- Pca2_1 HfO2 (111) slab in vacuum (3 cation layers), polarization along c, 1 F⁻ adsorbed on the positive surface and 1 O replaced by F on the negative surface per 45 Å² cell: HSE06 on r2SCAN+rVV10 geometries (remark: this method missed its lab check; the k-mesh can miss a band edge) ionization energy (IE) from the bulk VBM at the face with positive polarization charge 8.68 eV, ionisation energy from the bulk band edge (polarisation's negative face) 8.08 eV
- dissociative attachment of a free electron to RuO2(OH)2 (gas phase, products RuO(OH)2⁻ and O): r2SCAN-D4//ωB97X-D3(BJ) (remark: not checked against measurements) thermochemical reaction threshold ΔE(0 K) 2.71 eV
- isolated Ru adatom on 2 ML of pseudomorphic Co on Cu(111): PBEsol (remark: the added element's arrangement is assumed) shortest distance to an Co atom at the most stable adsorption site 2.30 angstrom, adsorption height at the most stable site, measured from the clean surface's topmost atom 1.72 angstrom, Bader charge at the most stable site -0.11 e, Hirshfeld spin moment (absolute value) of the adsorbed atom at its global-minimum adsorption site 1.78 μB, hcp−fcc hollow-site energy difference -0.083 eV
- non-crystalline InGaZnO4 with 6.9 surface OH groups per square nanometer, reaction O-H* + Ru(EtCp)2 → O-Ru(EtCp)* + EtCpH (Ru(EtCp)2 = bis(ethylcyclopentadienyl)ruthenium) at a full inhibitor layer of (dimethylamino)trimethylsilane (bound by SiMe3(NMe2) + H* → SiC3H9* + C2H7N; 3.4 per nm²), less one molecule per cell,, 1.16 nm² supercell: r2SCAN+rVV10 (remark: one patch of a glass that a learned potential made; the slab has a lower form) length of the reacting H–C bond in the transition-state structure 1.34 angstrom, length of the reacting Ru–O bond in the transition-state structure 2.21 angstrom, length of the reacting O–H bond in the transition-state structure 1.40 angstrom, smallest of 5 reacting Ru–C interatomic distances at the saddle point 2.25 angstrom, longest of the 5 reacting Ru–C distances at the transition state 3.60 angstrom
- (0001)-oriented β-phase Si3N4 with surface densities of 6.0 F/nm² and 6.0 NH/nm², onto which 2.7 HF/nm² have then adsorbed, 1.50 nm² surface cell: r2SCAN+rVV10 (remark: a rebuilt layer, which a real surface needn't reach) number of back bonds broken in the simulation cell 3
- H at the asymmetric 104° grain boundary (2 -3 5)/(-1 0 -1) in MnP-type NiSi, lowest-energy configuration found, 3.16 solute atoms/nm²: LAK + Landauer transport (remark: the same calculation in r2SCAN missed its lab check on pure metals' clean boundaries; the solute changed the boundary's structure; may depend on the cell's size; may not be converged) solute contribution to the specific grain boundary resistance -0.22 fΩ m², areal resistance 1.79 fΩ m², mean electron reflection probability for incidence from the (2 -3 5) grain 49.8 %, mean electron reflection probability for incidence from the (-1 0 -1) grain 53.3 %, area-normalized Landauer conductance 0.2882 ×10¹⁵ S/m²
- gas-phase reaction Ta(NEt)(OiPr)3 → Ta(NEt)(OiPr)2 + OiPr: a collision-limit estimate on ωB97M(2)//PBE0-D3(BJ) (remark: not checked against measurements) log10 of an upper bound on the high-pressure rate constant in s⁻¹ at 200 °C -32.8, log10 of an upper bound on the high-pressure rate constant in s⁻¹ at 300 °C -23.3, log10 of an upper bound on the high-pressure rate constant in s⁻¹ at 400 °C -16.7
- the reaction Ru(CH3)Cl(CO)3* + H* → RuCl(CO)3* + CH4* on Al-terminated RuAl(100): r2SCAN+rVV10//rev-vdW-DF2 (remark: this method puts whole depositions too far uphill) ΔEr (each adsorbed species calculated separately) -1.12 eV
- a-InGaZnO (In:Ga:Zn = 1:4:1), O atom (bonded to 2 Ga and 1 Zn; 2.93 Å from the defect) at an O vacancy holding one H (charge +1; as H on metal; the missing O was bonded to 3 Ga; nearest metals Ga at 1.8 Å, Ga at 2.3 Å, Ga at 2.8 Å, Ga at 3.0 Å and Ga at 3.1 Å): HSE06 on r2SCAN geometries (remark: such values missed their lab check; a learned potential made the glass) ¹⁷O quadrupole coupling C_Q (eQV_zz/h) 4.00 MHz
- Mo(110) with a (2×1) array of threefold-coordinated O adatoms at a coverage of 0.5 ML, reaction Ru(dmbd)(CO)3 → C9H9O3Ru* + H* (by C-H scission, on the surface's metal atoms; Ru(dmbd)(CO)3 = tricarbonyl(2,3-dimethylbutadiene)ruthenium), 1.12 nm² supercell, gas pressure 10 Pa: transition-state theory on optB88-vdW//r2SCAN+rVV10 (remark: r2SCAN+rVV10 missed its lab check on sticking probabilities; assumes that the H is carried off; includes a rearrangement of the surface; with estimated vibrations) log10(net TOF / s⁻¹) at 150 °C, without competing reactions -8.0, log10(net TOF / s⁻¹) at 250 °C, without competing reactions -4.0, log10(net TOF / s⁻¹) at 350 °C, without competing reactions -2.8, log10(net TOF / s⁻¹) at 450 °C, without competing reactions -2.9
- hydroxylated α-cristobalite SiO2(101) (4.9 OH/nm², single silanols), etch step (*O)3Si(SH) + HF(g) → (*O)3SiF + H2S(g) (HF replacing SH), 1.63 nm² surface cell: r2SCAN+rVV10 Si-F distance at the transition state (a bond that the reaction forms) 1.94 Å, S-H distance at the transition state (a bond that the reaction forms) 1.50 Å, scissile F–H bond length in the transition structure 1.30 angstrom, scissile Si–S bond length in the transition structure 2.31 angstrom, TS imaginary frequency (lower bound) 685 1/cm
- near-interface Mg_Ga plus H in an a-Al2O3/a-InGa3Zn2O8 stack, d_int = 2.3 Å (in a-InGa3Zn2O8, from interface #1): r2SCAN (remark: one site in one model; not checked against measurements) Eb (positive if bound) vs. interstitial H 5.5 Å into amorphous InGa3Zn2O8, EF at the valence band maximum of amorphous InGa3Zn2O8 0.37 eV, binding energy of H relative to interstitial H at 5.5 Å into the amorphous InGa3Zn2O8, positive for bound, EF at the a-InGa3Zn2O8 midgap 0.37 eV, energy to release H to an interstitial site 5.5 Å into amorphous InGa3Zn2O8, Fermi level at the CBM of amorphous InGa3Zn2O8 0.37 eV
- Si(110) surface with all other sites capped by H, band of the Si-H stretch of SiH bonded to three Si (3 modes per cell) at the reacting site after the step PH3(g) → PH2* + H* (at two bonded surface atoms (bare Si and bare Si)), cell area 1.3 nm²: PBEsol (remark: the product may have lower forms) mean harmonic wavenumber weighted by IR intensity 2078 1/cm
- cobalt (Co) in Fm-3m, no. 225, free-standing (110) nanofilm (thickness 0.49 nm), 4-layer slab at 300 K, current in the [1-10] direction, from site projections within atomic spheres: PBEsol relative contribution of atomic layer 1 from the top to the ballistic conductance 24.4 %, relative contribution of atomic layer 2 from the top to the ballistic conductance 25.6 %
- w-aluminum nitride, scandium–hydrogen complex (Sc(Al)–H(i)), charge -1, Cs symmetry, atom: the defect's H, with 2 Al and 1 Sc as neighbours: r2SCAN on-site IFC along the stiffest principal axis (rest of the lattice fixed) 11.4 eV/Å², self-force constant along the middle principal axis with the rest of the lattice frozen 8.65 eV/Å², on-site force constant along the softest direction (all other atoms fixed) 5.99 eV/Å², harmonic zero-point energy difference (H minus D) 82 meV
- a-InGaZnO (In:Ga:Zn = 1:2:1), In atom (bonded to 5 O at 2.05 to 2.15 Å), no defects, quench #1: r2SCAN with semicore states (remark: such values missed their lab check, which had only other elements; a learned potential made the glass) C_Q(¹¹⁵In) 81 MHz
- substitutional F at the O site in an amorphous Ta2O5 stack between TiN(001) electrodes with 5.2 extra O/nm², interface #1, 10.6 Å from the electrode's outermost atomic layer, in amorphous Ta2O5, CN = 2 (Ta), 8.6×10¹³/cm²: r2SCAN (remark: one site in one model) stable charge state for EF at the electrode Fermi level 1 e, number of electrons the electrode gains from the defect, from Bader analysis 0.28, Bader charge on F -0.76 e, shortest bond distance from the F atom, to a neighboring Ta 2.13 angstrom
- gas-phase reaction CH3N(CH3)CHCHN(CH3)CH3 → CH3N(CH3)CCH + HN(CH3)2: r2SCAN-D4//PBE0-D3(BJ) (remark: not checked against measurements) reaction enthalpy at 298 K 169.9 kJ/mol
- gas-phase reaction ZrCl4(py) → ZrCl4 + pyridine, py: pyridine: a collision-limit estimate on ωB97M-V//PBE0-D3(BJ) (remark: not checked against measurements) log10 of an upper bound on the high-pressure rate constant in s⁻¹ at 200 °C 7.3, log10 of an upper bound on the high-pressure rate constant in s⁻¹ at 300 °C 9.1, log10 of an upper bound on the high-pressure rate constant in s⁻¹ at 400 °C 10.4
- germanium-I, substitutional nickel atom, growth conditions chosen to minimise the dopant's formation energy, chemical potentials of -0.52 eV (Ni) and 0 eV (Ge) referenced to the elements: r2SCAN with HSE06 band edges (remark: an unsure finite-size correction; the defect may not keep this charge in a larger cell; not checked against measurements) E_form at the VBM (q = -3) 3.94 eV, E_form at the VBM (q = -4) 5.15 eV
- SiCl4 on GaN(10-10) with full NH2 coverage of the top Ga atoms and full H coverage of the top N atoms (one per atom), coverage 1.01 per nm², reacted: split into SiNH2Cl3 (with NH2 from the surface, unbound) and Cl (on Ga), 1 Si-Cl bond opened: rev-vdW-DF2//r2SCAN+rVV10 (remark: not checked against measurements; other products may be lower) adsorption energy with surface reaction, referenced to the gas-phase molecule (exothermic negative) -1.36 eV
- GeCl4/anatase TiO2(101) adsorption system with a bare substrate, coverage 0.86 per nm², reacted: split into GeCl3 (on O and Ti) and Cl (on Ti), 1 Ge-Cl bond opened: rev-vdW-DF2//r2SCAN+rVV10 (remark: not checked against measurements; other products may be lower) adsorption energy with surface reaction, referenced to the gas-phase molecule (exothermic negative) -0.93 eV
- bixbyite In2O3 in Ia-3, Cr on In's site, charge 0, spin 3/2, on the In site with 6 O at a mean 2.18 Å, about S6 symmetry, nucleus: O with 1 Cr at 2.05 Å and 3 In at 2.16 to 2.23 Å, 2.05 Å from the atom with the most spin, mean of 6 alike: HSE06 p-orbital spin population in the atom's PAW sphere -0.015 electrons
- gas-phase dissociative ionization e⁻ + NiCl2(OMe2) → NiCl(OMe2)⁺ + Cl + 2 e⁻: ωB97M-V//ωB97X-D3(BJ) (remark: not checked against measurements) thermochemical reaction threshold ΔE(0 K) 11.00 eV
- boron nitride (BN) in F-43m, no. 216, nickel atom occupying a boron lattice site: HSE06 (remark: less sure for a partly filled d or f shell; the host's gap may be too narrow; this method missed its lab check) E(0/+) - E_VBM 0.16 eV, E_CBM - E(0/+) 5.63 eV, E(−/0) - E_VBM 2.74 eV, E_CBM - E(−/0) 3.05 eV, E(2−/−) - E_VBM 5.12 eV, E_CBM - E(2−/−) 0.67 eV
- gaseous TiCl(OMe), name: chloro(methoxo)titanium: ωB97X-D3(BJ) ZPE 1.159 eV, highest normal-mode frequency (harmonic) 3107 1/cm
- the gas-phase dissociative electron attachment e⁻ + tBu-amd → (CH3)3CNCNC(CH3)3 + CH3⁻, parent molecule: the neutral radical of the N,N'-di-tert-butylacetamidinato ligand: PBE0-D3(BJ)//ωB97X-D3(BJ) (remark: not checked against measurements) thermochemical reaction threshold ΔE(0 K) 0.75 eV
- the 180° domain wall on (10-10) in wurtzite Ga0.870Sc0.130N, the zigzag inversion boundary IDB*, one random arrangement of 216 sites: r2SCAN+rVV10 mean bond length dav of Ga away from the domain wall 1.951 angstrom, mean bond length dav of Sc away from the domain wall 2.065 angstrom, mean bond length dav of Ga in the domain-wall layer 1.946 angstrom, mean bond length dav of Sc in the domain-wall layer 2.067 angstrom
- gaseous CoOCl⁺, cation of: chlorooxocobalt: ωB97M-V//ωB97X-D3(BJ) (remark: a ground state's spin is unsure) ground-state multiplicity 4
- non-crystalline Al2O3 with 7.2 surface OH groups per square nanometer, isopropoxodimethylaluminium adsorbed on a full inhibitor layer of acetic acid (bound by AcOH + OH* → C2H3O2* + H2O; 5.4 per nm²), less one molecule per cell,, 1.11 nm² supercell: transition-state theory on ωB97M-V//r2SCAN+rVV10 (remark: not checked against measurements; one patch of a glass that a learned potential made; the reference layer relaxed to a lower form; the slab has a lower form; with estimated vibrations) molecular desorption activation energy from the local Arrhenius slope at 250 °C 1.69 eV, log10 of the first-order rate constant for molecular desorption in s⁻¹ at 150 °C 1.4, log10 of the first-order rate constant for molecular desorption in s⁻¹ at 250 °C 5.2, log10 of the first-order rate constant for molecular desorption in s⁻¹ at 350 °C 7.8
- amorphous In-Ga-Zn oxide (In:Ga:Zn = 2:1:1), O vacancy (charge +1; the missing O was bonded to 2 In and 2 Zn; nearest metals Zn at 2.2 Å, In at 2.2 Å, In at 2.3 Å, Zn at 2.5 Å and Zn at 3.5 Å): HSE06 on r2SCAN geometries (remark: not checked against measurements; a learned potential made the glass; it may ionize in a larger cell; this form is never the stable one in HSE06) standard deviation of the full EPR spectrum due to In, Ga and H hyperfine splittings 175.4 mT, second-moment width √M2 of the full In, Ga and H ESR hyperfine envelope omitting the nucleus with the largest share of M2 99.3 mT, normalized participation ratio of the spin density (~170-atom cell) 0.105
- a-SiO2-coated a-InGaZnO4 (model structure 2), added F atom (bonded to 1 Zn at 2.05 Å and 1 In at 2.19 Å with an angle of 107°; 1.1 Å into the amorphous InGaZnO4 from the interface) at an O vacancy with added 2 F (charge 0; 2.0 Å into the amorphous InGaZnO4 from the interface) in a stack: HSE06 ΔSCF (remark: atoms' shifts narrowly missed their lab check; one small model of the interface) F 1s core level to amorphous InGaZnO4 VBM energy separation (calibrated to one measured peak) 682.18 eV